Simulation summary

Formula	Space group	Case	Functional	Remark	Result
hydroxylated monoclinic HfO2(-111), with 2.3 terminal OH and 2.3 bridging OH per nm²	-	surface Hf atom (bonded to 6 O, and to I of the adsorbate; 1.9 Å below the adsorbate-free surface's top heavy atom; one of 2 alike) beside the adsorbed product of the step O-H* + HfI4 → O-HfI3* + HI, coverage 0.76 per nm²	r2SCAN ΔSCF on r2SCAN+rVV10 geometries	its lab check passed, but had no case like this; the product may have lower forms; less sure for a transition metal in a compound	Hf 4f7/2 relative binding energy (substrate line set to zero) 0.03 eV; initial-state contribution to the substrate-referenced hafnium 4f7/2 binding-energy shift 0.09 eV; screening component of the substrate-referenced hafnium 4f7/2 binding-energy shift -0.06 eV
third intermediate in the aqueous cleavage of the Si-O bond of SiF3-OSi(OH)2F (a cluster model of SiO2) by OH⁻	-	3 further explicit waters, etchant at 1 mol/L, associative path; at this point: adduct	B3LYP-D4/C-PCM	-	Si(central)–O(leaving) bond length 1.731 Å
amorphous 1:1:2 indium-gallium-zinc oxide	-	Zn atom (neighbours O at 1.91, 1.95, 2.00 and 2.05 Å; nearest metal Zn at 3.00 Å), defect-free, quenched sample 5	LAK ΔSCF on r2SCAN geometries	not checked against measurements; a learned potential made the glass	Zn 2p binding energy relative to the average for zinc in the defect-free film -0.24 eV
gas-phase dissociative electron attachment e⁻ + ZrCl(OEt) → ZrCl + OEt⁻	-	-	B2GP-PLYP-D3(BJ)//ωB97X-D3(BJ)	not checked against measurements; a ground state's spin is unsure	thermochemical threshold at 0 K 3.79 eV
gaseous CFClI	-	name: chlorofluoroiodomethyl radical	ωB97X-D3(BJ)	-	zero-point energy E_ZP 0.216 eV
clean Co(0001)	-	ordered monolayer of the phosphonic acid C12H27O3P (R-PO(OH)2 → RPO3H* + ½ H2, R = dodecyl), 3.81 molecules per nm², 1 per cell	r2SCAN+rVV10 on rev-vdW-DF2 geometries	not checked against measurements	energy of reaction per attached molecule starting from the unfunctionalised substrate and the gas (negative if downhill) -2.82 eV; Φ_bare 5.12 eV
free-standing (101)-oriented anatase TiO₂ film (I41/amd, 4 cation layers thick)	-	2×1 cell, with 4 H2O taken up on each face per 39 Å² cell	r2SCAN+rVV10	this method missed its lab check	surface energy σ (mean of both faces, relative to the crystal and free H2O at 0 K) -0.73 J m⁻²; total-energy change on adsorption per H₂O added to the pristine slab (negative if stabilizing) -0.950 eV
EDA-assisted Si–Si hydrolysis step in aqueous silicon etching (cluster model Si(SiH₃)F₂-SiH₃)	-	3 further explicit waters, etchant at 1 mol/L, associative path	LC-ωPBE-D3(BJ)/SMD//B3LYP-D4	this method missed its lab check	reactant-complex free energy at 25 °C, referenced to the free reactants 24.0 kJ/mol; ΔG_TS1 referenced to the separate reactants (Si–O bond making and H transfer, T = 25 °C) 28.2 kJ/mol; free energy of intermediate 1 (adduct) at 25 °C with respect to the separated reactants -35.5 kJ/mol; Gibbs free energy change from the separated reactants to the second intermediate, an adduct, at 25 °C -14.7 kJ/mol; Gibbs energy of the third transition state relative to the separated reactants (Si-Si breaks, 25 °C) 13.7 kJ/mol; Gibbs energy at 25 °C of the third reaction intermediate (bond broken, new group bonded to the center) minus that of the separated reactants -3.2 kJ/mol
bixbyite-phase In₂O₃ (111) surface after fluorination (10.1 × 10¹⁴ F atoms/cm²)	-	surface In atom (bonded to 2 F and 4 O; 2.1 Å below the surface's top heavy atom; one of 7 alike)	PBEsol ΔSCF on r2SCAN+rVV10 geometries	its lab check passed, but had no case like this; one of several forms of this termination	In 3d5/2 relative binding energy (substrate line set to zero) 0.57 eV
the aqueous equilibrium [Ba(H2O)9]²⁺ + C2H6O7P2²⁻ ⇌ [Ba(C2H6O7P2)(H2O)6] + 3 H2O	-	ligand, in any protonation state: 1-hydroxyethane-1,1-diphosphonate	PBE0-D3(BJ)/SMD//B3LYP-D4 with no outer waters	the same calculation in ωB97M-V/SMD missed its lab check; the method's mean absolute error on like measurements is 8.8 log units	log K for binding at 25 °C 9.8
gas-phase reaction HF + Si(OH)3(Si(OH)3) → SiH(OH)3 + SiF(OH)3	-	second reactant: a molecular model of an oxygen vacancy, which is an Si-Si bond; surface modeled: silica	PW6B95-D3(BJ)//ωB97X-D3(BJ)	not checked against measurements	enthalpic barrier at 298 K from infinitely separated reactants along the singlet reaction path 97.6 kJ/mol
4H-silicon carbide	-	interstitial nitrogen atom (Nᵢ), 4H polytype, neutral, 1 unpaired electron, 1e20 defects/cm³, averaged over directions	HSE06 (partly with r2SCAN force constants) + T-matrix and Boltzmann transport	the same calculation in r2SCAN missed its lab check; leaves out scattering by the defect's spin or reorientation; from a small supercell, whose images affect the defect strongly	κ_L (300 K, massless defect, IFC perturbation only) 259 W/m·K
amorphous In-Ga-Zn oxide (In:Ga:Zn = 5:1:3)	-	In atom (neighbours O at 2.04, 2.04, 2.08 and 2.08 Å; nearest metal Zn at 3.22 Å; 2.37 Å from the defect) at an O vacancy (charge +2; the missing O was bonded to 4 In; nearest metals In at 2.2 Å, In at 2.4 Å, In at 2.4 Å, In at 2.4 Å and Zn at 3.6 Å)	LAK on r2SCAN geometries	such values missed their lab check, which had only other elements; a learned potential made the glass	QCC C_Q for In-115 230 MHz; electric-field-gradient (EFG) asymmetry η 0.57
aqueous [Fe(OH)3(H2O)3]	-	distorted octahedral, sextet	ωB97M-V/SMD//B3LYP-D4 with no outer waters	-	HOMO eigenvalue -10.058 eV; energy of the lowest unoccupied molecular orbital (which may be diffuse) 0.019 eV; solvation free energy (continuum model) -260.9 kJ/mol; electric dipole moment (μ) 18.65 D
reaction of NH₂OH, via its O atom, with the TiO₂ cluster model Ti(OH)₃-OTi(OH)₃ that breaks the Ti–O bond in aqueous solution	-	3 further explicit waters, etchant at 1 mol/L, direct path with no adduct	ωB97M-V/SMD//B3LYP-D4	this method missed its lab check; includes the metal's uptake of water; the metal may hold too few waters; forms with a further bridge, which can be much lower, were left out	reactant-complex free energy at 25 °C, referenced to the free reactants 4.3 kJ/mol; relative Gibbs energy of the post-reaction complex (25 °C, separated reactants as zero) 41.0 kJ/mol
dissociation of adsorbed C₂H₂ into 2 adsorbed CH on Ru(0001) at an O precoverage of 3.9 nm⁻²	-	1.02 nm² cell	harmonic transition-state theory on optB88-vdW//rev-vdW-DF2	the same calculation in rev-vdW-DF2 missed its lab check on clean surfaces' barriers; any barrier to entering the layer is left out	log₁₀ of the reaction probability per gas-surface collision at 300 °C, without blocking by the layer 0.0
GaMe3 adsorbed on GaN(0001), with NH2 on three in four of the top Ga atoms and NH3 on the rest	-	coverage 0.95 per nm², intact	HSE06-D3//r2SCAN+rVV10	not checked against measurements; the slab has an unscreened polarization field	adsorbate binding energy E_b (more negative = stronger binding) -0.81 eV
monoclinic zirconia	-	silicon substitutional on zirconium (SiZr), charge +1, spin 1/2, about C1 symmetry, nucleus: Zr with 7 O at 2.04 to 2.30 Å, 3.51 Å from the atom with the most spin	HSE06	the isotropic part lacks core polarization	anisotropic component (A∥ − A_iso)/2 of the ⁹¹Zr hyperfine tensor -0.32 MHz
the gas-phase dissociative ionization e⁻ + HfCpBr → HfCp⁺ + Br + 2 e⁻	-	-	r2SCAN-D4//ωB97X-D3(BJ)	not checked against measurements; a ground state's spin is unsure	thermochemical threshold at 0 K 10.83 eV
amorphous In-Ga-Zn oxide (In:Ga:Zn = 10:1:1)	-	O atom (bonded to 3 In and 1 Ga; 2.92 Å from the defect) at an O vacancy holding one H (charge +1; as H on metal; the missing O was bonded to 4 In; nearest metals In at 2.0 Å, In at 2.3 Å, In at 2.6 Å, In at 2.7 Å and Ga at 3.4 Å)	r²SCAN	not checked against measurements; a learned potential made the glass; without the cell's charged background, about 0.2 eV higher per unit of positive charge; with the core hole its sign may differ	initial-state O 1s core-level binding energy shift relative to the O average in the defect-free film 0.26 eV; initial-state ΔBE(O 1s) vs. the same atom without the defect 0.21 eV
cubic rhodium	Fm-3m	impurity-diffusion jump of one aluminum atom into a neighboring rhodium vacancy, 2.69 Å jump with fractional vector 0, 0.5, 0.5	r²SCAN	not checked against measurements	energy barrier E_b 0.73 eV
the reaction CH2NH* → CH2* + NH* on Mo(110)	-	-	RPBE//rev-vdW-DF2	not checked against measurements	reaction energy E_rxn, non-interacting separate adsorbates -0.94 eV
breakup of the free Fe(PF₃)₂⁻ ion into separated Fe(PF₃) and PF₃⁻ fragments	-	-	ωB97M-V//ωB97X-D3(BJ)	not checked against measurements; a ground state's spin is unsure	dissociation energy (T = 0 K) 2.84 eV
amorphous 5:1:6 indium-gallium-zinc oxide	-	In atom (neighbours O at 2.04, 2.09, 2.09 and 2.12 Å; nearest metal Zn at 3.02 Å; 2.4 Å from the defect) at an O vacancy (charge +2; the missing O was bonded to 2 In and 2 Zn; nearest metals Zn at 2.0 Å, Zn at 2.4 Å, In at 2.4 Å, In at 2.7 Å and Zn at 3.0 Å)	r2SCAN ΔSCF	not checked against measurements; a learned potential made the glass; without the cell's charged background, about 0.2 eV higher per unit of positive charge	In 3d binding energy relative to the average for indium in the defect-free film 0.50 eV